Computed values

Bi2S3, sheet; HSE06@PBE; computed lowest direct band-gap energy E_dir 2.042 eV
GeTiO4 [P312], +0.5% biaxial strain in the (0001) plane; AM05; computed lowest direct band-gap energy E_dir 3.984 eV
Ga2AlAs3 [P3m1]; PBEsol; computed lowest direct band-gap energy E_dir 0.615 eV
calcium zinc fluoride (CaZnF4) [Cmmm]; PBE0; computed lowest direct band-gap energy E_dir 8.175 eV
gallium aluminum phosphide (Ga2AlP3) [I-4m2], on the lattice of Ga2AlAs3; HSE06@PBE; computed lowest direct band-gap energy E_dir 1.689 eV
Mg5S3SeTe [Imm2]; HSE06+D3(BJ); computed lowest direct band-gap energy E_dir 2.936 eV
NaAg3I4 [P-43m], -0.75% biaxial strain in the (001) plane; HSE06@PBE; computed lowest direct band-gap energy E_dir 2.883 eV
InAlN2 [P3m1], +3% uniaxial strain along [0001]; GW (G₀W₀@PBE); computed lowest direct band-gap energy E_dir 1.032 eV [experiment: Al0.5In0.5N (alloy, wurtzite, P63mc): optical gap 2.56 eV (film, sputtered on sapphire, degenerate n-type 10^20-10^21 cm-3, Burstein-Moss shifted)]
KLi2BN2 [I4/mmm], +1.5% biaxial strain in the (110) plane; HSE06@PBE; computed lowest direct band-gap energy E_dir 5.193 eV
ordered K0.5Li0.5AuS [Amm2]; PBE+D3(BJ); computed lowest direct band-gap energy E_dir 2.163 eV
magnesium titanium tin oxide (Mg4TiSnO8) [F-43m], +4.5% shear strain between [110] and [001]; HSE06; computed lowest direct band-gap energy E_dir 4.602 eV
Sb2Se2Te, sheet, -1.5% biaxial strain in its plane; PBE; computed lowest direct band-gap energy E_dir 1.050 eV
ordered Ge0.5Si0.5O2 [P63], -1.5% biaxial strain in the (0001) plane; PBE; computed lowest direct band-gap energy E_dir 4.323 eV
kesterite-type Cu2ZnSnS4, -2.4% biaxial strain in the (001) plane, other dimensions held; PBE+D3(BJ); computed lowest direct band-gap energy E_dir 0.593 eV
ordered Sn0.5Ge0.5O2 [P2/c], -2.4% biaxial strain in the (100) plane; B3LYP; computed lowest direct band-gap energy E_dir 4.117 eV
ZrHfO4 [Cmmm]; HSE06@PBE; computed lowest direct band-gap energy E_dir 5.644 eV